Calculated properties

* SiCl4 on Mo(321): rev-vdW-DF2 (remark: some starts fell apart, so it may be short-lived) closest Cl(ads)–Mo(surf) contact 2.61 angstrom, maximum Cl–Si bond distance in the adsorbate 2.12 angstrom